First-principles data

Within LAK on r²SCAN geometries, an In atom (bonded to 5 O; 3.98 Å from the defect) at an O vacancy (charge 0; the missing O was bonded to 2 In, 1 Ga and 1 Zn; nearest metals In at 1.5 Å, In at 1.7 Å, Ga at 2.3 Å, Zn at 2.9 Å and Ga at 3.4 Å) in amorphous InGaZnO_x (In/Ga/Zn molar ratio 3/1/2) (remark: such values missed their lab check, which had only other elements; a learned potential made the glass; includes a lasting rearrangement of the glass) is found to have a quadrupole coupling C_Q of ¹¹⁵In of -227 MHz.
A free-standing 0.42 nm thick (110) film of RhAl (space group Pm-3m) (2 atomic layers) was studied in PBEsol on rescaled r²SCAN geometries (remark: not checked against measurements), where its excess energy over the bulk crystal (0 K) equals 0.874 eV/atom and its excess energy per nominal surface area (0 K) equals 2.24 J/m².
Zr(NEtMe)4 adsorbed on TiN(111), with a full layer of O in the places of the next N, and H on one O in three (coverage 0.62 per nm², intact) was studied in r²SCAN+rVV10 (remark: not checked against measurements; an idealized termination; at best metastable, as a reacted form is lower in r2SCAN+rVV10), where its adsorption energy (negative if bound) equals -1.15 eV.
Within r²SCAN+rVV10, a full inhibitor layer of butylphosphonic acid (bound by BuPO3H2 + OH* → PC4H10O3* + H2O) on non-crystalline TiO2 with 4.1 surface OH groups per square nanometer (1.46 nm² supercell, coverage of 3.4 molecules/nm²) (remark: one patch of a glass that a learned potential made; some protons have moved) is found to have a mean length of the O-Ti bonds to the surface of 2.09 Å, a mean Bader charge of a molecule's largest adsorbed fragment of -0.64 e and a change in the cell's dipole moment from the uninhibited surface (positive if its positive end points outward) of 0.60 e Å.
Within harmonic transition-state theory on rev-vdW-DF2, *CH3NCH → *CH3NC + *H on the Al/Ir-terminated IrAl(110) facet (remark: this method missed its lab check on barriers) is found to have a log10 of the forward rate constant in s⁻¹ (200 °C) of 2.8, a log10 of the forward rate constant in s⁻¹ (300 °C) of 4.7, a log10 of the forward rate constant in s⁻¹ (400 °C) of 6.0 and a log10 of the backward rate constant in s⁻¹ (300 °C, per site at unit coverages) of -0.7.
Within DFT-LDA, B1 MgO with 1 substitutional Be on the Mg sublattice per 16-formula-unit supercell (relaxed to zero stress) (remark: not checked against measurements) is found to have an energy relative to 0.937 rock-salt MgO + 0.063 wurtzite BeO of 104.1 meV per formula unit.
Within ωB97M-V//ωB97X-D3(BJ), cleavage of the TiCl2(NSi2H6)–Cl bond in gas-phase TiCl3(NSi2H6) (remark: not checked against measurements) is found to have a bond dissociation energy at 0 K of 3.87 eV.
Within harmonic transition-state theory on optB88-vdW//rev-vdW-DF2, the surface reaction MoBr4_ads → MoBr3_ads + Br_ads on Mo(110) with 5.3 × 10¹⁴ cm⁻² of preadsorbed I (supercell area of 1.12 nm²) (remark: the same calculation in rev-vdW-DF2 missed its lab check on clean surfaces' barriers; the barrier may be too high, as the path starts above the reactants' lowest state; the layer rearranges into a higher form than its reference, and a lower one may exist; the barrier may be too low, as DFT didn't follow the whole path) is found to have a log10 of the reaction probability per collision from the gas (300 °C, if the layer doesn't block it) of 0.0.